A Ga atom (bonded to 5 O; 3.53 Å from the defect) at interstitial H (charge -1; as H on metal; nearest metals Zn at 1.6 Å, In at 2.1 Å, Zn at 2.8 Å, In at 3.0 Å and Ga at 3.3 Å) in amorphous-phase InGaZnO4 was studied in HSE06 on r2SCAN geometries (remark: such values missed their lab check; a learned potential made the glass; usually not the lowest form at this charge), where its quadrupole coupling C_Q of ⁷¹Ga equals 12.0 MHz. A Ga atom (bonded to 6 O; 3.81 Å from the defect) at interstitial H (charge +1; as a hydroxyl; nearest metals Ga at 2.5 Å, Ga at 2.5 Å, Ga at 2.7 Å, Ga at 3.3 Å and Ga at 3.5 Å) in amorphous InGaO_x (In/Ga = 1/2) was studied in r2SCAN meta-GGA (remark: such values missed their lab check; a learned potential made the glass), where its quadrupole coupling C_Q of ⁷¹Ga equals -25.5 MHz and its field-gradient asymmetry η equals 0.07. A Ga atom (with a share of the trapped electrons; neighbours O at 1.88, 1.90 and 1.94 Å; nearest metal Ga at 2.51 Å; 1.44 Å from the defect) at an O vacancy (charge 0; the missing O was bonded to 1 In and 3 Ga; nearest metals Ga at 1.4 Å, Ga at 1.5 Å, Ga at 2.4 Å, In at 2.4 Å and Ga at 3.2 Å) in amorphous In-Ga-Zn oxide (In:Ga:Zn = 1:3:2) was studied in LAK on r2SCAN geometries (remark: such values missed their lab check; a learned potential made the glass), where its quadrupole coupling C_Q of ⁷¹Ga equals 21.6 MHz and its field-gradient asymmetry η equals 0.12. Within HSE06 on r2SCAN geometries, a Ga atom (bonded to 5 O; 2.62 Å from the defect) at interstitial H (charge +1; as a hydroxyl; nearest metals Ga at 2.5 Å, Ga at 2.6 Å, Ga at 2.6 Å, Ga at 3.2 Å and Ga at 3.3 Å) in amorphous-phase Ga2O3 (remark: such values missed their lab check; a learned potential made the glass) is found to have a quadrupole coupling C_Q of ⁷¹Ga of 21.1 MHz. Within r2SCAN meta-GGA, a Ga atom (bonded to 4 O at 1.82 to 1.91 Å) (the higher in coupling of 2 such) in amorphous oxide with a metal composition of In:Ga:Zn = 1:2:1 (defect-free, melt-quenched sample 1) (remark: such values missed their lab check; a learned potential made the glass) is found to have a quadrupole coupling C_Q of ⁷¹Ga of 21.4 MHz and a field-gradient asymmetry η of 0.65. Within HSE06 on r2SCAN geometries, a Ga atom (bonded to 4 O; 3.39 Å from the defect) at interstitial H (charge -1; as H on metal; nearest metals In at 1.7 Å, In at 3.1 Å, In at 3.2 Å, Ga at 3.4 Å and Ga at 3.5 Å) in amorphous oxide with a metal composition of In:Ga:Zn = 2:2:1 (remark: such values missed their lab check; a learned potential made the glass; usually not the lowest form at this charge; includes a lasting rearrangement of the glass; the sign means little, as η is near 1) is found to have a quadrupole coupling C_Q of ⁷¹Ga of 18.9 MHz. Within HSE06 on r2SCAN geometries, a Ga atom (bonded to 5 O at 1.84 to 2.06 Å) in amorphous Ga-Zn oxide (Ga:Zn = 1:1) (defect-free, quenched sample 1) (remark: such values missed their lab check; a learned potential made the glass) is found to have a quadrupole coupling C_Q of ⁷¹Ga of -11.6 MHz. Within HSE06 on r2SCAN geometries, a Ga atom (neighbours O at 1.80, 1.86 and 1.89 Å; H at 1.62 Å; nearest metal Ga at 2.83 Å; 1.62 Å from the defect) at an O vacancy holding one H (charge -1; as H on metal; the missing O was bonded to 1 In and 2 Ga; nearest metals Ga at 1.9 Å, Ga at 2.0 Å, In at 2.2 Å, In at 3.1 Å and Ga at 3.2 Å) in amorphous InGaO_x (In/Ga = 1/1) (remark: such values missed their lab check; a learned potential made the glass; it may ionize in a larger cell; metals trap two of the electrons, and in HSE06 such forms are almost never as stable as charge +1) is found to have a quadrupole coupling C_Q of ⁷¹Ga of -21.4 MHz and a field-gradient asymmetry η of 0.67. A Ga atom (bonded to 4 O; 3.66 Å from the defect) at interstitial H (charge -1; as H on metal; nearest metals Ga at 1.6 Å, Ga at 2.5 Å, In at 2.7 Å, Ga at 2.9 Å and Ga at 3.4 Å) in amorphous oxide with a metal composition of In:Ga:Zn = 1:4:1 was studied in HSE06 on r2SCAN geometries (remark: such values missed their lab check; a learned potential made the glass; usually not the lowest form at this charge), where its quadrupole coupling C_Q of ⁷¹Ga equals -8.1 MHz. A Ga atom (bonded to 4 O; 3.66 Å from the defect) at an O vacancy holding one H (charge +1; as H on metal; the missing O was bonded to 3 Ga; nearest metals Ga at 1.8 Å, Ga at 2.2 Å, Ga at 2.3 Å, Ga at 2.8 Å and Ga at 3.4 Å) in amorphous InGaO_x (In/Ga = 1/5) was studied in LAK on r2SCAN geometries (remark: such values missed their lab check; a learned potential made the glass), where its quadrupole coupling C_Q of ⁷¹Ga equals -14.6 MHz.